Relaxed structures from a DFT study of these cases:
- an O vacancy with added H and F near the interface of amorphous SiO2 on amorphous InGaZnO4
- an O vacancy near the interface of amorphous SiO2 on amorphous InGaZnO4

They can include metastable forms and reference structures, such as a clean host or a free molecule. Learned potentials proposed many of the starting structures, and made any amorphous part.

A periodic cell (FGa20HIn20O149Si35Zn20, charge +2), relaxed in HSE06:
246
Lattice="11 0 0 0 11 0 0 0 26.3236" pbc="T T T"
O 6.874 4.554 0.025
Si 9.318 10.086 0.099
O 4.728 10.308 0.072
O 7.627 9.973 0.202
O 9.777 0.547 0.447
O 6.717 1.902 0.441
Zn 8.857 2.148 0.524
O 1.56 7.487 0.528
O 4.645 3.76 0.585
Zn 0.433 5.813 0.568
Ga 6.265 0.157 0.714
O 2.133 2.498 0.723
O 2.094 10.421 0.823
In 5.389 5.81 0.909
O 9.528 6.047 1.002
O 6.637 7.472 1.124
O 10.006 9.046 1.169
In 8.61 7.614 1.849
Zn 3.005 3.871 1.939
Ga 0.921 8.747 1.882
O 9.104 3.209 2.134
In 1.867 1.005 2.178
O 1.061 4.745 2.197
O 6.022 10.818 2.49
O 4.31 5.437 2.682
Zn 4.571 9.418 2.672
Ga 10.711 3.615 2.858
O 2.704 8.481 2.85
O 10.99 7.506 3.1
O 0.714 10.272 3.135
O 6.022 2.867 3.237
Zn 7.867 2.461 3.339
O 0.494 2.046 3.398
O 3.149 2.555 3.424
O 3.473 10.959 3.353
O 8.165 8.576 3.641
Zn 3.659 7.016 3.746
Ga 5.533 4.536 3.793
Zn 7.403 10.328 3.819
O 6.996 5.638 3.919
Zn 0.819 5.921 3.861
In 5.001 1.237 3.986
O 8.535 0.875 4.228
Ga 2.214 9.857 4.152
O 5.126 8.27 4.254
O 10.347 4.53 4.502
In 10.602 0.621 4.652
Zn 6.845 7.443 4.784
In 9.959 8.175 4.763
O 2.402 6.167 4.976
Ga 2.481 2.199 5.11
In 8.409 4.962 5.32
O 6.19 10.974 5.279
O 1.681 0.56 5.415
O 4.738 4.605 5.463
O 7.274 3.23 5.711
O 2.587 9.046 5.726
O 10.442 9.863 5.746
O 8.594 6.967 5.822
O 4.178 1.871 5.878
Zn 5.081 9.399 5.923
O 0.202 7.051 6.141
O 1.8 3.549 6.239
In 7.851 1.241 6.348
O 10.03 1.839 6.34
Zn 10.798 3.627 6.31
Ga 3.1 4.941 6.267
Ga 1.924 7.528 6.513
Ga 5.637 3.566 6.734
O 6.197 8.009 6.915
O 9.383 4.814 7.306
In 1.924 10.485 7.251
O 3.171 6.427 7.426
Ga 10.002 6.636 7.492
Ga 4.441 0.984 7.573
O 6.032 1.897 7.636
Zn 9.941 9.852 7.608
O 4.258 10.155 7.557
O 8.056 10.529 7.59
O 6.412 4.974 7.798
O 3.876 3.885 7.868
Zn 5.202 6.656 7.927
Ga 7.494 8.794 7.936
O 2.705 1.221 8.205
O 1.637 8.606 8.221
O 9.197 8.107 8.288
Zn 10.27 1.645 8.355
Ga 2.31 2.978 8.43
O 8.4 2.291 8.474
O 0.251 10.959 8.471
Ga 7.925 4.111 8.565
O 0.495 3.225 8.755
O 0.42 6.131 8.757
Ga 6.736 1.603 9.398
In 2.304 6.974 9.431
O 4.394 7.612 9.536
O 5.013 0.703 9.718
Zn 4.758 4.048 9.716
Ga 10.806 4.685 9.667
O 6.863 8.946 9.719
In 4.715 9.625 9.661
O 8.958 4.929 9.931
O 6.584 3.424 9.999
Zn 0.898 9.622 9.999
O 3.078 3.002 10.224
H 6.702 7.481 10.358
O 3.572 5.532 10.591
O 2.839 10.104 10.747
O 7.589 0.784 10.803
O 6.523 6.588 10.8
In 8.296 9.875 10.917
O 10.294 10.348 10.896
In 3.175 1.106 10.98
O 1.421 7.964 11.15
O 0.576 4.949 11.341
Ga 7.995 5.629 11.321
Ga 4.737 6.729 11.431
O 9.777 2.467 11.482
Zn 2.419 4.235 11.544
F 9.094 7.07 11.758
Ga 10.63 0.877 11.913
In 7.761 2.557 11.92
O 1.322 1.574 12.026
O 4.744 8.481 12.109
O 5.746 2.456 12.427
In 0.398 6.808 12.537
Zn 10.644 3.778 12.634
O 7.627 4.538 12.672
In 2.753 9.005 12.753
O 7.642 9.389 12.828
O 3.648 1.018 13.057
O 4.639 5.651 13.11
O 2.322 6.848 13.45
O 2.503 4.146 13.476
O 9.935 10.998 13.457
Si 5.139 1.442 13.569
Ga 5.782 9.137 13.572
O 6 0.059 13.665
O 10.275 5.458 13.667
O 10.462 8.346 13.666
Zn 8.583 7.962 13.771
O 1.387 10.135 13.798
Zn 7.942 0.112 13.988
In 1.971 1.989 14.037
In 5.958 4.108 13.995
Si 3.202 5.568 13.952
O 8.262 2.039 14.069
O 10.909 2.634 14.16
Si 10.862 9.842 14.176
O 6.701 7.749 14.488
O 4.112 9.197 14.546
O 5.091 2.42 14.826
Si 9.528 2.498 15.008
Si 9.812 5.402 15.225
O 8.697 6.598 15.421
O 6.415 5.245 15.549
O 3.502 5.576 15.525
O 9.15 3.977 15.56
Si 7.043 6.674 15.681
O 10.343 9.928 15.722
O 2.145 1.942 15.997
O 0.091 5.668 16.142
Si 4.102 9.65 16.123
O 9.806 1.481 16.221
O 5.417 10.573 16.287
O 7.919 10.774 16.423
O 2.784 10.455 16.552
Si 9.536 10.958 16.68
O 4.425 3.692 17.108
Si 3.631 5.073 17.072
O 6.72 7.313 17.113
O 4.313 8.405 17.106
Si 2.499 0.941 17.182
Si 6.537 0.16 17.268
O 6.334 1.75 17.445
O 2.122 4.933 17.645
Si 0.609 5.497 17.661
Si 5.319 7.448 17.929
O 3.809 1.369 18.047
Si 4.98 2.482 17.999
O 4.495 6.071 18.007
O 1.278 0.861 18.229
O 9.928 10.719 18.206
O 0.582 6.985 18.291
O 10.609 4.525 18.479
O 6.527 10.467 18.721
Si 10.93 0.679 19.07
O 10.101 2.05 19.262
O 5.787 8.041 19.362
O 5.361 3.053 19.465
O 2.61 8.096 19.603
Si 1.167 7.372 19.735
Si 10.351 3.558 19.753
Si 5.901 9.575 19.916
O 4.368 9.937 20.303
O 0.266 0.02 20.489
O 3.126 3.987 20.456
O 0.184 8.388 20.512
O 1.357 6.011 20.569
O 0.658 3.505 20.684
Si 4.703 3.829 20.705
O 9.109 4.085 20.667
O 5.266 5.339 20.889
Si 3.345 8.819 20.858
Si 1.778 4.559 21.104
Si 0.626 9.712 21.348
O 6.741 9.779 21.265
O 4.053 7.652 21.744
O 2.203 9.59 21.699
O 4.953 2.998 22.064
Si 5.01 6.397 22.083
Si 8.818 3.966 22.254
O 6.466 6.963 22.445
O 7.536 3.04 22.532
O 1.916 4.706 22.7
O 10.855 9.788 22.743
O 8.895 8.042 22.846
Si 6.779 10.373 22.788
O 6.096 0.832 22.892
Si 6.119 2.428 23.013
O 10.157 3.435 22.983
O 8.542 5.415 22.976
O 8.36 10.61 23.09
Si 7.858 6.874 23.209
O 4.361 5.565 23.342
Si 9.445 9.468 23.409
Si 2.916 5.051 23.901
O 6.116 9.384 23.857
O 5.796 2.88 24.542
Si 10.556 3.459 24.551
O 2.356 6.329 24.745
O 0.714 2.369 24.821
O 2.96 3.689 24.8
O 7.59 6.903 24.823
O 9.682 9.418 24.999
O 2.954 0.913 25.132
O 2.821 9.08 25.081
O 10.873 4.941 25.171
O 9.113 3.192 25.288
Si 2.222 2.365 25.422
In 8.695 5.27 25.643
In 6.201 8.437 25.615
Si 2.75 7.57 25.706
Si 3.134 10.469 25.895
Si 5.951 3.217 26.108
O 4.306 7.285 26.182

A periodic cell (FGa20HIn20O149Si35Zn20, charge +1, net moment 1 μB), relaxed in HSE06:
246
Lattice="11 0 0 0 11 0 0 0 26.3236" pbc="T T T"
O 6.865 4.559 0.016
O 4.735 10.319 0.038
Si 9.308 10.082 0.097
O 7.617 9.979 0.187
O 9.765 0.548 0.418
O 6.711 1.905 0.427
Zn 8.845 2.148 0.548
O 1.549 7.493 0.522
O 4.635 3.765 0.572
Zn 0.434 5.809 0.573
Ga 6.259 0.163 0.711
O 2.133 2.503 0.714
O 2.106 10.44 0.812
In 5.384 5.814 0.92
O 9.533 6.044 1.005
O 6.652 7.461 1.115
O 9.99 9.046 1.171
Zn 2.991 3.878 1.948
In 8.619 7.598 1.881
Ga 0.906 8.735 1.9
O 9.077 3.217 2.146
In 1.869 1.009 2.179
O 1.053 4.745 2.192
O 6.017 10.811 2.479
O 4.296 5.433 2.677
Zn 4.568 9.412 2.683
O 2.681 8.477 2.848
Ga 10.696 3.616 2.856
O 10.959 7.497 3.099
O 0.707 10.268 3.127
O 6.003 2.87 3.21
O 3.473 10.954 3.345
O 0.466 2.035 3.366
O 3.13 2.547 3.418
Zn 7.855 2.483 3.391
Zn 3.644 7.014 3.747
O 8.156 8.572 3.655
Ga 5.531 4.538 3.788
Zn 7.395 10.324 3.819
O 6.993 5.644 3.91
Zn 0.8 5.917 3.878
In 4.999 1.236 3.982
O 8.531 0.866 4.223
O 5.114 8.261 4.239
Ga 2.206 9.862 4.153
O 10.345 4.53 4.497
In 10.598 0.622 4.649
Zn 6.831 7.439 4.805
In 9.95 8.178 4.782
O 2.394 6.162 4.971
Ga 2.486 2.2 5.118
In 8.405 4.964 5.324
O 6.176 10.964 5.269
O 1.683 0.559 5.399
O 4.736 4.604 5.456
O 7.273 3.214 5.667
O 2.592 9.042 5.72
O 8.591 6.966 5.836
O 10.464 9.864 5.755
O 4.184 1.875 5.873
Zn 5.061 9.394 5.915
O 0.201 7.043 6.141
O 1.798 3.551 6.234
In 7.852 1.231 6.347
O 10.031 1.839 6.334
Zn 10.799 3.628 6.313
Ga 3.099 4.941 6.266
Ga 1.922 7.529 6.517
Ga 5.638 3.558 6.722
O 6.187 7.997 6.888
In 1.92 10.486 7.246
O 9.386 4.806 7.305
O 3.171 6.426 7.422
Ga 10.002 6.63 7.5
Ga 4.443 0.985 7.578
O 6.042 1.892 7.622
Zn 9.94 9.848 7.617
O 4.251 10.155 7.551
O 8.053 10.518 7.583
O 6.429 4.963 7.777
O 3.884 3.883 7.866
Zn 5.203 6.646 7.924
Ga 7.488 8.779 7.916
O 2.703 1.226 8.191
O 1.639 8.603 8.22
O 9.194 8.102 8.296
Zn 10.276 1.644 8.352
Ga 2.314 2.982 8.436
O 8.404 2.284 8.474
O 0.252 10.959 8.473
Ga 7.932 4.106 8.563
O 0.496 3.222 8.759
O 0.415 6.13 8.765
Ga 6.741 1.594 9.39
In 2.305 6.964 9.434
O 4.394 7.601 9.538
In 4.715 9.622 9.646
O 5.013 0.712 9.702
Zn 4.761 4.051 9.716
Ga 10.81 4.679 9.673
O 6.849 8.933 9.697
O 8.961 4.922 9.937
O 6.591 3.419 10
Zn 0.911 9.62 9.994
O 3.082 2.998 10.228
H 6.705 7.485 10.348
O 3.579 5.522 10.605
O 7.589 0.777 10.807
O 6.532 6.596 10.806
O 2.848 10.104 10.752
In 8.308 9.861 10.866
O 10.311 10.34 10.901
In 3.188 1.105 10.988
O 1.427 7.964 11.159
Ga 8.002 5.637 11.319
O 0.578 4.944 11.351
Ga 4.74 6.733 11.423
O 9.782 2.464 11.486
Zn 2.42 4.23 11.549
F 9.109 7.071 11.769
Ga 10.642 0.873 11.9
In 7.761 2.574 11.891
O 1.33 1.579 12.037
O 4.748 8.478 12.119
O 5.752 2.46 12.434
In 0.399 6.806 12.537
Zn 10.645 3.772 12.638
O 7.632 4.545 12.673
In 2.753 9.001 12.745
O 7.645 9.394 12.797
O 3.656 1.025 13.074
O 4.643 5.656 13.123
O 9.96 0.004 13.462
O 2.512 4.144 13.487
O 2.318 6.845 13.466
Si 5.149 1.449 13.58
Ga 5.79 9.144 13.564
O 6.008 0.064 13.676
O 10.275 5.455 13.673
O 10.468 8.346 13.682
Zn 8.588 7.978 13.754
O 1.404 10.129 13.823
Zn 7.963 0.121 13.883
In 1.974 1.992 14.04
In 5.966 4.117 13.989
Si 3.205 5.569 13.957
O 8.27 2.04 14.061
O 10.915 2.644 14.178
Si 10.874 9.843 14.185
O 6.724 7.769 14.495
O 4.125 9.2 14.554
O 5.11 2.428 14.838
Si 9.527 2.495 15.009
Si 9.811 5.396 15.226
O 8.707 6.597 15.436
O 6.414 5.261 15.548
O 3.5 5.582 15.535
O 9.143 3.973 15.567
Si 7.055 6.683 15.681
O 10.347 9.931 15.73
O 2.154 1.944 16.005
O 0.095 5.653 16.144
Si 4.11 9.655 16.125
O 9.798 1.481 16.229
O 5.418 10.584 16.304
O 7.924 10.76 16.472
O 2.791 10.455 16.566
Si 9.536 10.957 16.687
O 4.43 3.698 17.116
Si 3.636 5.079 17.076
O 6.727 7.317 17.118
O 4.318 8.411 17.113
Si 2.511 0.944 17.186
Si 6.542 0.165 17.281
O 6.346 1.759 17.453
O 2.128 4.94 17.659
Si 0.612 5.494 17.66
Si 5.325 7.452 17.928
Si 4.989 2.487 17.999
O 4.501 6.076 18.014
O 3.821 1.373 18.052
O 1.298 0.87 18.245
O 9.953 10.716 18.21
O 0.575 6.986 18.287
O 10.615 4.524 18.485
O 6.511 10.485 18.742
Si 10.945 0.679 19.073
O 10.11 2.047 19.265
O 5.788 8.045 19.365
O 5.365 3.057 19.469
O 2.603 8.098 19.602
Si 1.16 7.375 19.73
Si 10.355 3.554 19.756
Si 5.895 9.578 19.924
O 4.361 9.932 20.317
O 0.275 0.023 20.496
O 3.126 3.995 20.454
O 0.177 8.391 20.508
O 1.348 6.014 20.563
O 0.659 3.507 20.692
Si 4.702 3.828 20.706
O 9.107 4.075 20.663
O 5.271 5.335 20.895
Si 3.339 8.812 20.862
Si 1.777 4.566 21.103
O 6.739 9.778 21.271
Si 0.622 9.71 21.352
O 4.045 7.641 21.741
O 2.197 9.578 21.707
O 4.943 2.989 22.061
Si 5.011 6.394 22.086
Si 8.811 3.963 22.25
O 6.464 6.967 22.441
O 7.526 3.039 22.523
O 1.917 4.723 22.696
O 10.85 9.786 22.745
O 8.892 8.042 22.836
Si 6.777 10.37 22.794
O 6.093 0.829 22.895
Si 6.112 2.426 23.014
O 10.144 3.43 22.986
O 8.538 5.418 22.951
O 8.359 10.611 23.091
Si 7.857 6.873 23.204
O 4.363 5.563 23.344
Si 9.44 9.464 23.412
Si 2.914 5.059 23.904
O 6.119 9.373 23.855
O 5.789 2.887 24.535
Si 10.547 3.46 24.555
O 2.358 6.34 24.741
O 0.711 2.373 24.813
O 2.954 3.694 24.79
O 7.594 6.898 24.815
O 9.675 9.404 24.999
O 2.952 0.921 25.111
O 2.817 9.087 25.074
O 10.87 4.945 25.163
O 9.111 3.192 25.301
Si 2.219 2.369 25.418
In 6.203 8.44 25.625
In 8.691 5.271 25.658
Si 2.746 7.581 25.71
Si 3.137 10.481 25.884
Si 5.942 3.222 26.105
O 4.301 7.293 26.187
